With HSEsol, we obtain for cubic CoSe₂ (space group Pa-3) a formation energy of -0.44 eV/atom. Experimentally, CoSe2 (Pa-3) has a formation enthalpy of -105.5 kJ/mol (298.15 K, selected mean of calorimetric and electrochemical cell values).

With PBE0, we obtain for MgTe₂O₅ (space group Pbcn) a formation energy of -1.48 eV/atom.